Computed values

ErFe2Si2 (space group I4/mmm); MS-B86bl (remark: doubtful); mean density of states in a window of roughly ±0.2 eV centred on E$_{F}$: 1.454 states/eV per atom